Calculated properties

| compound | theory | nearest-neighbour Rh_ads–Al_surf distance [Å] | shortest Rh(adsorbate)–Rh(surface) bond length [Å] | nearest-neighbour C_ads–Rh_surf distance [Å] | longest Rh–C bond in the adsorbed species [Å] | d_C–C of the adsorbed species [Å] | r(C–O) within the adsorbate [Å] |
|---|---|---|---|---|---|---|---|
| Rh(C2H5)(CO)2 on the Al/Rh-terminated (110) surface of RhAl | rev-vdW-DF2 | 2.44 | 2.79 | 2.10 | 2.16 | 1.51 | 1.18 |